Simulation summary

- reaction Ru(CH2CHCHCH2)(PhEt)* + O* → Ru(CH2CHCHCH2)* + cyclo[C(CH2CH3)(O)CHCHCHCHCH]* on Ru(0001), PhEt: ethylbenzene: harmonic transition-state theory on RPBE//rev-vdW-DF2 (remark: the path may rise further; only an estimate, as no saddle converged) common logarithm of the rate constant of the forward reaction in s⁻¹ per site, at 200 °C and unit coverages -2.2, common logarithm of the rate constant of the forward reaction in s⁻¹ per site, at 300 °C and unit coverages 0.5, common logarithm of the rate constant of the forward reaction in s⁻¹ per site, at 400 °C and unit coverages 2.3, log₁₀(k_−1/s⁻¹), reverse step, per site with θ = 1 for each reacting adsorbate, T = 300 °C 2.0
- detachment of CH2CHCH from surface-bound Ir(CH2CHCH), with both CH2CHCH and Ir staying adsorbed, on Ir(111): harmonic transition-state theory on rev-vdW-DF2 (remark: this method missed its lab check on barriers; the saddle has no imaginary mode on a rigid slab) log10(k1/s⁻¹), forward step, T = 200 °C 3.4, log10(k1/s⁻¹), forward step, T = 300 °C 4.9, log10(k1/s⁻¹), forward step, T = 400 °C 6.0, log₁₀(k_−1/s⁻¹), reverse step, per site with θ = 1 for each reacting adsorbate, T = 300 °C 6.6
- elementary step SiC* -> C* + Si* on the Rh(111) surface: harmonic transition-state theory on r2SCAN+rVV10//rev-vdW-DF2 (remark: the same calculation in rev-vdW-DF2 missed its lab check on barriers; the slab's lower magnetic state isn't used) log10(k1/s⁻¹), forward step, T = 200 °C 10.2, log10(k1/s⁻¹), forward step, T = 300 °C 10.6, log10(k1/s⁻¹), forward step, T = 400 °C 10.9, log₁₀(k_−1/s⁻¹), reverse step, per site with θ = 1 for each reacting adsorbate, T = 300 °C 5.8
- the reaction CH3NH* → CH2NH* + H* on N-terminated ε-TaN(10-11): harmonic transition-state theory on optB88-vdW//rev-vdW-DF2 (remark: the same calculation in rev-vdW-DF2 missed its lab check on barriers) log10(k1/s⁻¹), forward step, T = 200 °C 2.9, log10(k1/s⁻¹), forward step, T = 300 °C 4.5, log10(k1/s⁻¹), forward step, T = 400 °C 5.7, log₁₀(k_−1/s⁻¹), reverse step, per site with θ = 1 for each reacting adsorbate, T = 300 °C -2.7
- reaction Ni(EtCp)* → Ni* + (EtCp)* on Ni-terminated δ-Ni2Si(100) (axes b < a < c): harmonic transition-state theory on rev-vdW-DF2 (remark: this method missed its lab check on barriers) log10(k1/s⁻¹), forward step, T = 200 °C 5.2, log10(k1/s⁻¹), forward step, T = 300 °C 6.6, log10(k1/s⁻¹), forward step, T = 400 °C 7.6, log₁₀(k_−1/s⁻¹), reverse step, per site with θ = 1 for each reacting adsorbate, T = 300 °C 9.8
- reaction Mo((CH3)3CN)2(N(CH3)2)2(NH2)* → Mo((CH3)3CN)2(N(CH3)2)2(NH)* + H* on Mo/N-terminated β-Mo2N(001): harmonic transition-state theory on r2SCAN+rVV10//rev-vdW-DF2 (remark: the same calculation in rev-vdW-DF2 missed its lab check on barriers) log10(k1/s⁻¹), forward step, T = 200 °C -0.6, log10(k1/s⁻¹), forward step, T = 300 °C 2.0, log10(k1/s⁻¹), forward step, T = 400 °C 3.8, log₁₀(k_−1/s⁻¹), reverse step, per site with θ = 1 for each reacting adsorbate, T = 300 °C 0.2
- surface reaction Mo(CO)2_ads → Mo(CO)_ads + CO_ads over Mo(111): harmonic transition-state theory on RPBE//rev-vdW-DF2 (remark: the saddle has no imaginary mode on a rigid slab) log10(k1/s⁻¹), forward step, T = 200 °C 10.5, log10(k1/s⁻¹), forward step, T = 300 °C 11.1, log10(k1/s⁻¹), forward step, T = 400 °C 11.5, log₁₀(k_−1/s⁻¹), reverse step, per site with θ = 1 for each reacting adsorbate, T = 300 °C 10.6
- elementary step Ni(cyclo[CCHCHCHCH])(NO)* → Ni(NO)* + cyclo[CCHCHCHCH]* over NiSi2(111) with Si termination: harmonic transition-state theory on RPBE//rev-vdW-DF2 log10(k1/s⁻¹), forward step, T = 200 °C 6.1, log10(k1/s⁻¹), forward step, T = 300 °C 7.8, log10(k1/s⁻¹), forward step, T = 400 °C 9.0, log₁₀(k_−1/s⁻¹), reverse step, per site with θ = 1 for each reacting adsorbate, T = 300 °C 7.2
- Al–ligand bond scission on Al-terminated Al3Ta(110) (Al(N(CH3)2)(C2H5)* → Al(C2H5)* + N(CH3)2*): harmonic transition-state theory on r2SCAN+rVV10//rev-vdW-DF2 (remark: the same calculation in rev-vdW-DF2 missed its lab check on barriers) log10(k1/s⁻¹), forward step, T = 200 °C 2.7, log10(k1/s⁻¹), forward step, T = 300 °C 4.6, log10(k1/s⁻¹), forward step, T = 400 °C 6.0, log₁₀(k_−1/s⁻¹), reverse step, per site with θ = 1 for each reacting adsorbate, T = 300 °C 9.4
- the reaction CH2CH* → C2H2* + H* on Si-terminated IrSi(011) (axes b < a < c): harmonic transition-state theory on RPBE//rev-vdW-DF2 log10(k1/s⁻¹), forward step, T = 200 °C 1.7, log10(k1/s⁻¹), forward step, T = 300 °C 3.7, log10(k1/s⁻¹), forward step, T = 400 °C 5.1, log₁₀(k_−1/s⁻¹), reverse step, per site with θ = 1 for each reacting adsorbate, T = 300 °C 5.7
- surface reaction W(CO)2_ads → W(CO)_ads + CO_ads over W(110): harmonic transition-state theory on RPBE//rev-vdW-DF2 log10(k1/s⁻¹), forward step, T = 200 °C 3.3, log10(k1/s⁻¹), forward step, T = 300 °C 5.1, log10(k1/s⁻¹), forward step, T = 400 °C 6.3, log₁₀(k_−1/s⁻¹), reverse step, per site with θ = 1 for each reacting adsorbate, T = 300 °C 9.8
- the reaction Al(CH3CH(CH2)CH3)(acac)* → Al(CH3CH(CH2)CH3)* + acac* on Al/Ni-terminated NiAl(110), acac: acetylacetonate: harmonic transition-state theory on rev-vdW-DF2 (remark: this method missed its lab check on barriers; DFT didn't follow the whole path) log10(k1/s⁻¹), forward step, T = 200 °C 1.5, log10(k1/s⁻¹), forward step, T = 300 °C 3.4, log10(k1/s⁻¹), forward step, T = 400 °C 4.8, log₁₀(k_−1/s⁻¹), reverse step, per site with θ = 1 for each reacting adsorbate, T = 300 °C 11.0